Task: estimate the optB88-vdW//rev-vdW-DF2 result for the reaction WCl6(g) + 6 Zn(C2H5)2(g) → W(s) + 6 Zn(C2H5)Cl(g) + 6 C2H4(g) + 3 H2(g) (remark: this method missed its lab check, putting depositions too far uphill).
Answer: reaction energy (electronic) 0.50 eV, ΔG_rxn (200 °C, each gas at 1 bar) -5.76 eV, ΔG_rxn (300 °C, each gas at 1 bar) -6.88 eV and ΔG_rxn (400 °C, each gas at 1 bar) -7.99 eV